First-principles data

Crystal	Symmetry	Case	Functional	Remark	Result
cubic Sr3CdS4	Pm-3m, #221	-	DFT-r2SCAN	doubtful	hole mass (harmonic mean over directions) 0.706 m_e
orthorhombic Ta2NiIrPt2Zn2	C222, #21	-	DFT-HSE06	-	volume 14.6 Å³ per atom
MgP	P-62m	-	DFT-PBEsol	-	volume 18.5 Å³ per atom
monoclinic InGa2Te2Se	Cm, #8	-	r²SCAN+D3(BJ)	-	mean distance from Te to its 3 nearest neighbours 2.720 Å
K3RbAg2Bi2	Pm	-	DFT (LDA)	-	volume 33.1 Å³ per atom
Ba2ZnMoO6	Fm-3m	-	DFT-PBEsol	-	shear modulus (Hill average) 63.35 GPa; Young's modulus (Hill average) 165.4 GPa; elastic constant C11 198.9 GPa; elastic constant C12 113.6 GPa; elastic constant C44 82.57 GPa
rhombohedral zinc silicon nitride	R-3m, #166	-	PET-MAD-S 1.6 (machine-learned potential)	-	volume 8.5 Å³ per atom
rhombohedral hafnium ditelluride	R-3m, #166	-	rVV10	without LO-TO splitting	highest zone-center phonon frequency 168 cm⁻¹
cubic Rh2CuGa	Fm-3m, #225	-	r²SCAN-L	-	volume 13.4 Å³ per atom
rhombohedral ordered Sc0.5Al0.5N	R-3m, #166	under 12 GPa pressure	DFT-r2SCAN	-	lattice constant a 2.993 Å; lattice constant c 14.55 Å; density 4.411 g/cm³; mean distance to the nearest neighbour 2.083 Å; shortest distance from N to its first shell of neighbours 2.052 Å; longest distance from N to its first shell of neighbours 2.173 Å
tetragonal VNi6Bi	P4/mmm, #123	(001) plane strained biaxially by -3%	DFT-HSE06	-	volume 11.8 Å³ per atom
rhombohedral CdGa4P4S	R3m, #160	-	r²SCAN+D3(BJ)-ATM	-	hole mass (harmonic mean over directions) 0.264 m_e
orthorhombic K4PdPtH4	Cmmm, #65	-	DFT-HSE06	doubtful: it includes the strain energy of another functional's geometry	formation energy -0.35 eV per atom
tetragonal CaCu2SiAs	I4mm, #107	with the lattice vectors of CaPd2SiAs	DFT (LDA)	-	density of states within about 0.2 eV of the Fermi level 0.233 states/eV per atom
orthorhombic Cs2Ag2ZrS4	C222, #21	-	DFT-PBEsol	-	bulk modulus 27 GPa
trigonal BaAlZn2Ga2	P-3m1, #164	-	DFT-PBEsol	-	volume 20.9 Å³ per atom